First-principles data

TaNi4Cu (No. 216) was studied in r2SCAN meta-GGA, where its formation energy equals -0.2 eV per atom. Within r2SCAN+rVV10, BaCu2Si (No. 166) is found to have a formation energy of -0.3 eV per atom. Within WC, BaCdBiF (P4/nmm) is found to have a formation energy of -1.7 eV per atom. Within GGA-PBEsol, AuNi2Sn (No. 123) is found to have a formation energy of -0.1 eV per atom. Within HSE06 hybrid DFT, CdGa2O4 (cadmium gallium oxide) (No. 111) is found to have a formation energy of -1.6 eV per atom. Measurements on CdGa2O4 (Fd-3m) find a formation enthalpy of -324.1 kcal/mol (298 K). Within PET-MAD-S 1.6+D3(BJ) (machine-learned potential), CaCdSi (No. 216) is found to have a formation energy of -0.4 eV per atom. ZnWO4 (zinc tungsten oxide) (No. 88) was studied in HSE06 hybrid DFT, where its formation energy equals -1.8 eV per atom. As measured, ZnWO4 (monoclinic, P2/c) has a formation enthalpy of -1230.9 kJ/mol (298 K). BaAl2Se4 (I422) was studied in GGA-PBEsol, where its formation energy equals -1.3 eV per atom.